Computed values

Formula & Symmetry & System & Theory & Remark & a_iso(²⁷Al) [MHz] & ²⁷Al dipolar hyperfine coupling b (A∥ = a_iso + 2b) [MHz] \\
\hline
wurtzite AlN & P63mc & vacancy of Al next to a vacancy of N, charge -1, spin 1/2, about Cs symmetry, nucleus: Al with 3 N at 1.82 to 1.84 Å, 3.37 Å from the atom with the most spin & HSE & the isotropic part lacks core polarization & 25.8 & 10.2 \\
alpha-Al2O3 & R-3c, no. 167 & Fe replacing Al (Fe_Al), charge 0, spin 5/2, about C3 symmetry, nucleus: Al with 6 O at 1.85 to 1.97 Å, 3.56 Å from the atom with the most spin, mean of 3 alike & HSE & the isotropic part lacks core polarization & 0.82 & 0.49 \\